* ordered In0.5Ga0.5O, 2D form: DFT-PBE (remark: doubtful) work function 4.4 eV
* MgCo2O4 in Cmcm: r²SCAN+rVV10 formation energy -1.8 eV/atom